DFT results

CH₃CHC* dissociation to CH₂CHC* + H* at the (101̄5) surface of ruthenium / RPBE//rev-vdW-DF2 (remark: not checked against measurements) / reaction energy relative to isolated adsorbed species, without coadsorbate interactions: -0.48 eV
CH₃NC* dissociation to CH₂NC* + H* at the (111) surface of molybdenum / optB88-vdW//rev-vdW-DF2 (remark: not checked against measurements) / reaction energy relative to isolated adsorbed species, without coadsorbate interactions: -0.03 eV